Computed values

formula; case; method; remark; binding energy relative to interstitial F 5.0 Å into amorphous InGaZnO4, bound positive, Fermi level at the amorphous InGaZnO4 valence band edge [eV]; binding energy relative to interstitial F 5.0 Å into amorphous InGaZnO4, bound positive, midgap Fermi level of amorphous InGaZnO4 [eV]; Eb(F) referenced to F interstitial 5.0 Å inside a-InGaZnO4, bound > 0, EF = EC of a-InGaZnO4 [eV]
near-interfacial V_O defect with one F atom added, a-HfO2 on a-InGaZnO4; 2.4 Å deep in a-InGaZnO4, measured from interface 1; hybrid DFT (HSE06); "one site in one model; includes a wider rearrangement of the stack; a lower structure may be missing; not checked against measurements"; 1.19; 1.19; 1.19